DFT results

Task: estimate the DFT-PBE result for LiV2O4 [P21/m] (-1.5% uniaxial strain along [001]).
Answer: cell length a 5.044 Å, length of lattice vector b 5.802 Å, cell parameter along the c axis 5.217 Å, mass per unit volume 3.761 g/cm³, average nearest-neighbor distance 1.925 Å and smallest first-neighbour distance of oxygen 1.878 Å

Q: What does DFT-r2SCAN give for Cd2Hg2SeTe3 [R3m] (-0.75% biaxial strain in the (0001) plane)?
A: The cell length a is 4.547 Å, the cell parameter along the c axis is 44.95 Å, the mass per unit volume is 6.732 g/cm³, the average nearest-neighbor distance is 2.765 Å, the smallest first-neighbour distance of tellurium is 2.814 Å and the largest Te–ligand distance in the first coordination shell is 2.841 Å.